DFT results

the reaction Ru(tmm)(CO)3* → Ru(CH2C(CH)CH2)(CO)3* + H* on Ru(10-15) precovered with 8.9 CO per nm², 1.69 nm² cell, tmm: trimethylenemethane | harmonic transition-state theory on RPBE//rev-vdW-DF2 (remark: an adsorbed state may be short-lived; may be too fast, as any rise to the separated fragments isn't counted; the reactant is unbound in this method, so this means little) | log10 of the rate constant of the forward reaction in s⁻¹ at 200 °C -0.4 | log10 of the rate constant of the forward reaction in s⁻¹ at 300 °C 1.9 | log10 of the rate constant of the forward reaction in s⁻¹ at 400 °C 3.6